Task: estimate the HSE result for C on O's site in monoclinic HfO2 in P21/c (on the 4e site with 3 Hf + 1 O neighbours at a mean 2.19 Å) (remark: this charge state isn't settled).
Answer: distance from the C atom to its nearest neighbour, Hf (charge -1) 2.08 Å, displacement of the C atom from the lattice site (charge -1) 0.21 Å, distance from the C atom to its nearest neighbour, Hf (charge -2) 2.01 Å and displacement of the C atom from the lattice site (charge -2) 0.23 Å